Relaxed structures from a DFT study of Ti on Si's site next to interstitial O in SiC (P63mc); 4H polytype, on the quasi-cubic site of Si

They can include metastable forms, forms that only their symmetry keeps from distorting, and reference structures, such as a clean host or a free molecule. Many lattices were held, and may come from another functional. Learned potentials proposed many of the starting structures, and made any amorphous part.

A supercell with the defect (80 C, 1 O, 79 Si and 1 Ti atoms, charge -1, net moment 1 μB), relaxed in HSE06:
161
Lattice="-6.1558 10.6622 0 7.6948 -2.6655 -10.0772 -12.3116 -5.3311 0" pbc="T T T"
Si 1.559 2.664 -10.075
Si 0.001 5.331 -10.072
Ti -4.717 2.606 -10.027
Si -1.442 2.648 -9.943
Si -3.046 5.422 -9.946
C -6.155 -5.326 -8.204
C -3.068 -5.329 -8.202
C -7.696 -2.665 -8.198
C -4.608 -2.656 -8.201
C -1.531 -2.66 -8.191
C 1.541 -2.664 -8.185
C 4.617 -2.662 -8.196
C -9.231 0.001 -8.191
C -6.157 -0.006 -8.189
C -3.072 0.016 -8.19
C 0.001 0.006 -8.182
C 3.068 0.003 -8.201
C -10.776 2.662 -8.198
C -7.701 2.667 -8.19
C 1.551 2.665 -8.18
C -6.141 5.328 -8.193
C 0.004 5.332 -8.179
C -1.481 2.659 -8.082
C -3.056 5.382 -8.087
C -4.599 2.674 -7.981
Si -4.61 -6.223 -7.59
Si -3.072 -3.551 -7.583
Si 0 -3.559 -7.56
Si -6.152 -3.542 -7.589
Si -7.688 -0.887 -7.566
Si -4.617 -0.873 -7.573
Si -1.542 -0.883 -7.559
Si 1.532 -0.89 -7.563
Si 4.605 -0.89 -7.596
Si -9.231 1.782 -7.566
Si -6.151 1.78 -7.567
Si 3.085 1.777 -7.563
Si -7.684 4.435 -7.574
Si 1.545 4.444 -7.554
Si -0.001 7.112 -7.562
Si -3.065 1.792 -7.509
Si 0.032 1.77 -7.508
Si -4.599 4.446 -7.513
Si -1.525 4.452 -7.511
Si -3.075 7.137 -7.517
C -7.736 -6.238 -5.726
C -9.233 -3.557 -5.668
C -6.16 -3.551 -5.703
C -3.078 -3.553 -5.688
C -10.775 -0.89 -5.657
C -7.701 -0.889 -5.672
C -4.619 -0.872 -5.678
C -1.544 -0.89 -5.659
C 1.523 -0.893 -5.67
C -12.319 1.778 -5.666
C -9.239 1.774 -5.671
C -10.776 4.438 -5.703
C -7.684 4.434 -5.679
C -6.163 7.107 -5.661
C -6.18 1.765 -5.643
C -3.062 1.767 -5.616
C 0.017 1.768 -5.624
C -1.538 4.445 -5.625
C -4.622 4.461 -5.62
C -3.09 7.12 -5.638
Si -6.205 -5.356 -5.155
Si -7.693 -2.661 -5.059
Si -4.619 -2.644 -5.099
Si 3.062 -0.007 -5.06
Si -10.771 2.666 -5.059
Si -9.219 5.321 -5.099
Si -10.762 -2.667 -5.025
Si -1.544 -2.667 -5.043
Si -12.31 0.005 -5.027
Si -9.234 0.001 -5.042
Si -6.165 0.003 -5.039
Si -3.078 -0.001 -5.026
Si -0.004 -0.007 -5.026
Si -7.699 2.659 -5.038
Si -4.626 2.662 -5.046
Si -1.531 2.662 -5.015
Si -6.159 5.334 -5.027
Si -3.083 5.339 -5.017
Si -4.629 7.999 -5.032
Si -1.551 7.998 -5.048
C -12.4 5.281 -3.324
C -9.259 -5.343 -3.18
C -7.691 -2.658 -3.176
C -4.618 -2.66 -3.209
C -9.231 0.002 -3.153
C -13.869 2.655 -3.17
C -10.765 2.667 -3.174
C -9.231 5.328 -3.207
C -10.767 -2.666 -3.14
C -12.309 0.006 -3.141
C -6.157 -0.011 -3.144
C -3.086 -0.012 -3.138
C -0.01 -0.008 -3.142
C -7.705 2.671 -3.144
C -4.623 2.662 -3.147
C -1.536 2.665 -3.132
C -6.171 5.332 -3.139
C -3.083 5.33 -3.135
C -7.704 7.991 -3.146
C -4.633 7.992 -3.148
Si -10.84 6.182 -2.898
Si -7.726 -4.439 -2.568
Si -12.323 3.529 -2.563
Si -10.778 -4.45 -2.513
Si -12.306 -1.773 -2.513
Si -9.225 -1.774 -2.519
Si -6.151 -1.793 -2.522
Si -3.085 -1.789 -2.513
Si -13.856 0.89 -2.509
Si -10.766 0.896 -2.519
Si -7.694 0.89 -2.52
Si -4.622 0.886 -2.519
Si -1.544 0.885 -2.513
Si -15.399 3.55 -2.528
Si -9.244 3.567 -2.522
Si -6.16 3.554 -2.519
Si -3.083 3.551 -2.517
Si -7.708 6.219 -2.511
Si -4.624 6.218 -2.514
Si -6.164 8.881 -2.512
O -11.241 5.949 -1.349
C -12.313 3.393 -0.71
C -13.996 6.3 -0.716
C -10.797 -4.451 -0.622
C -12.305 -1.771 -0.623
C -9.231 -1.756 -0.625
C -6.133 -1.788 -0.618
C -13.863 0.874 -0.619
C -10.752 0.883 -0.626
C -7.689 0.893 -0.622
C -4.62 0.889 -0.623
C -1.542 0.898 -0.623
C -15.403 3.546 -0.64
C -3.083 3.547 -0.624
C -9.231 3.579 -0.617
C -6.155 3.556 -0.623
C -7.664 6.215 -0.612
C -4.609 6.217 -0.622
C -9.221 8.911 -0.616
C -6.161 8.882 -0.62
C -10.62 6.308 -0.152
Si -10.766 -2.67 -0.014
Si -7.698 -2.665 -0.017
Si -12.308 0.01 -0.012
Si -9.229 0.003 -0.003
Si -6.153 -0.003 -0.001
Si -3.072 0.014 -0.007
Si -0.009 -0.001 -0.007
Si -13.853 2.677 -0.005
Si -10.772 2.662 -0.014
Si -7.695 2.671 0.001
Si -4.622 2.664 -0.009
Si -1.536 2.672 -0.013
Si -15.381 5.324 -0.007
Si -3.077 5.324 -0.008
Si -4.616 7.996 -0.006
